Computed values

Within GFN1-xTB (tight binding), tetragonal Pb4STeSe2 (P4/mmm, #123) is found to have a mixing energy relative to Pb4STe3 and Pb4SSe3 in the P4/mmm structure of 7.095 meV per atom. Within MACE-MPA-0 (machine-learned potential), monoclinic RuBiO4 (P21/c, #14) (remark: without LO-TO splitting) is found to have a highest optical phonon frequency at Γ of 600 cm^-1. Within PBEsol, Mg substituting for Si (site 9 of 11) in Ge4Si11C (Pm) (1 in 22) (remark: doubtful: the cell, or its vacuum, may be too small for this result) is found to have a DOS near E_F (about ±0.4 eV) of 0.129 states/eV per atom. rhombohedral AlNbC2 (R-3m, #166) was studied in r2SCAN, where its E_form equals -0.18 eV atom⁻¹.